crystal; space group; case; functional; result
(10-10)-oriented RhRu4 surface; P-3m1; 9.3 Å film; r2SCAN meta-GGA; "average nearest-neighbor distance ⟨dNN⟩ 2.598 Å; vertical distance between the film's topmost and bottommost nuclei 7.568 Å; min. internuclear distance 2.571 Å"
Pt2MoSi2Ge; -; (010)-oriented slab, about 9 Å thick (on the ordered crystal's own axes), with Ni for the outermost Si; DFT (PBEsol); "average nearest-neighbor distance ⟨dNN⟩ 2.430 Å; thickness between the outermost atoms 8.450 Å; first-neighbor distance from a substitutional site to the film's host atoms 2.400 Å"